According to r2SCAN, O_As-H_i in zincblende aluminum arsenide (F-43m) (charge 0, Cs symmetry, local vibrational mode: the 4th highest of 10 found about its light atoms) (remark: further local modes may be missing) has an isotopic shift in harmonic frequency when the defect's ¹⁶O is replaced by ¹⁸O of -21.2 cm-1. At the PBE0-D3(BJ)/SMD//B3LYP-D4 level, Si–Si bond cleavage by aqueous HF2⁻ at the (111)-like Si(OH)-Si corner site of the H-terminated Si10 cage cluster (microsolvated by 3 extra waters, 1 mol/L etchant, associative route) (remark: this method missed its lab check) shows a relative Gibbs energy of the pre-reactive complex (25 °C, separated reactants as zero) of 15.4 kJ mol⁻¹, a free energy of the Si–F bond-forming transition state TS1 relative to the isolated reactants at 25 °C of 61.2 kJ mol⁻¹, a relative Gibbs energy of intermediate 1 (adduct, 25 °C, separated reactants = 0) of 48.6 kJ mol⁻¹, a relative free energy of the bond-cleaved second intermediate bearing a new group on its center (25 °C, sum of isolated reactants set to zero) of 53.0 kJ mol⁻¹, a Gibbs free energy change at 25 °C from the separated reactants to the third transition state (2 H transfers) of 76.7 kJ mol⁻¹ and a Gibbs free energy of the product complex relative to the separated reactants at 25 °C of -34.7 kJ mol⁻¹. According to r2SCAN, C interstitial at the asymmetric Σ75 (3 -4 0)/(2 -11 10) grain boundary in fcc Cu (misorientation 52.2°) (site no. 37 of 70 in order of increasing energy from a machine-learning potential, 1.04 solutes per nm²) (remark: may depend on the cell's size) has a smallest distance between an carbon atom and any copper atom of 1.98 Å, a Bader charge of the C solute of -0.97 e and a volume of the Voronoi polyhedron around the C solute of 8.1 Å^3. According to RPBE on r2SCAN+rVV10 geometries, one Ca atom on free-standing graphene with a six-atom hole (one ring) whose 6 rim atoms are replaced by N (remark: the same calculation in r2SCAN+rVV10 missed its lab check) has a binding strength at the deepest site, measured from the isolated atom (positive if bound) of 6.49 eV and an energy at the most stable site relative to an adatom on the pristine sheet of -6.14 eV. At the rev-vdW-DF2 level, SiHBr3 adsorbed on Si-terminated C54-TiSi2(111) (remark: this method missed its lab check; some starts fell apart, so it may be short-lived) shows an E_ads (negative if bound) of -0.46 eV and a formation energy (gas-phase references: HBr, SiH4, H2) of -2.75 eV. At the HSE06 level, interstitial C in zinc-blende SiGe (F-43m) (an ordered alloy, in its lowest form at each charge) (remark: not checked against measurements) shows a relaxation volume at charge +1, Fermi level at the top of the valence band of 10.8 Å^3, a relaxation volume in charge state +1 with the Fermi level at the conduction band minimum of 8.0 Å^3, a minimum dE_f/dε over defect orientations for biaxial tensile strain in the (001) plane, q = +1, EF at the VBM of -150 meV/%, a (dE_f/dε_∥)_max over orientations, (001) biaxial strain, tension positive, q = +1, EF = E_VBM of 78 meV/%, a strain derivative of the defect formation energy for uniaxial stress along [110] (tensile strain positive), charge state +1, EF at the VBM, minimum over defect orientations of -72 meV/% and a maximum strain derivative of the defect formation energy over orientations, uniaxial tension along [110], charge state +1, Fermi level at the VBM of 95 meV/%. According to transition-state theory on ωB97M-V//r2SCAN+rVV10, (cyclopentadienyl)tris(dimethylamido)hafnium adsorbed on a full inhibitor layer of (dimethylamino)trimethylsilane (bound by SiMe3(NMe2) + H* → SiC3H9* + C2H7N; 2.8 per nm²) on a-SiO2 with an OH site density of 4.1 sites/nm² (1.45 nm² surface unit cell) (remark: not checked against measurements; one patch of a glass that a learned potential made; the slab has a lower form; with estimated vibrations) has a log10 of the molecular desorption rate constant in s⁻¹ at 150 °C of 11.3 and a log10 of the molecular desorption rate constant in s⁻¹ at 250 °C of 12.8. According to LAK with a full core hole on r2SCAN geometries, an O atom (of a hydroxyl; neighbours Ga at 1.87 Å (which has 4 O), In at 2.14 Å (6 O); H at 1.022 Å; 1.02 Å from the defect) at interstitial H (charge +1; as a hydroxyl; nearest metals Ga at 2.3 Å, Zn at 2.5 Å, Zn at 2.7 Å, In at 2.8 Å and In at 3.5 Å) in a-InGaZnO4 cooled at a rate of 270 × 10¹² K/s (remark: such values missed their lab check; a learned potential made the glass; includes a lasting rearrangement of the glass) has an O K-edge NEXAFS onset shift referenced to the same atom without the defect of 1.62 eV and a defect-induced shift of the same atom's O K-edge absorption centroid of 1.23 eV.